1. orthorhombic GdCrO3 (Pnma): r2SCAN+U and HSE06 strongest infrared line 393 cm-1, strongest infrared line's intensity 715 km/mol, total infrared intensity 4577 km/mol, highest polar longitudinal frequency 713 cm-1
2. LiLaGe2 (Pnma), electrons: HSE06 + SOC Seebeck coefficient at 300 K (doping 1e+18 per cm³) 5 μV/K, Seebeck coefficient at 300 K (doping 1e+19 per cm³) 5 μV/K, Seebeck coefficient at 300 K (doping 1e+20 per cm³) 5 μV/K, Seebeck coefficient at 300 K (doping 1e+21 per cm³) 1 μV/K
3. Nd2Ta2O7Cl2 (C2/m): r²SCAN mean longitudinal polar phonon 68 meV
4. orthorhombic Ba2MnAlS5 (Cmc2_1): r2SCAN+rVV10 (remark: has imaginary modes) most imaginary phonon frequency -126 cm-1
5. NaGeTaO5 (C2/c), at 300 K: r²SCAN frequency below which heat is carried (50%) 59 cm-1, frequency below which heat is carried (90%) 467 cm-1
6. orthorhombic Bi2OS2 (Cmc2_1): HSE06 electronic permittivity 9.43, refractive index 3.07, birefringence 0.417, reflectance below the gap 0.259, electronic polarisability 20.0 Å³ per formula unit
7. Li4MoO5 (P-1), electrons: HSE06 + SOC Seebeck coefficient at 900 K (doping 1e+18 per cm³) -817 μV/K, Seebeck coefficient at 900 K (doping 1e+19 per cm³) -618 μV/K, Seebeck coefficient at 900 K (doping 1e+20 per cm³) -420 μV/K, Seebeck coefficient at 900 K (doping 1e+21 per cm³) -221 μV/K
8. trigonal SrCa2As2 (P-3m1): r2SCAN+rVV10 energy above hull 0.0 meV/atom, cohesive energy 3.90 eV/atom, density 3.49 g/cm³